Simulation summary

Task: estimate the r2SCAN+rVV10 result for C9H11NOS (P-1).
Answer: energy separation ΔE to the next valence band 0.11 eV

Task: estimate the r2SCAN result for CaGe₂IrNi (I4̄m2).
Answer: μ_Ni 0.36 μB and μ_Ir 0.12 μB

Task: estimate the r2SCAN result for CrGaV₆ (Pm3̄).
Answer: saturation magnetization 0.015 T and P(EF) -19 %

Task: estimate the r2SCAN result for LaYInGa (P4mm).
Answer: magnitude of the Ga quadrupole coupling constant 0.449 MHz and highest Ga NQR frequency 0.225 MHz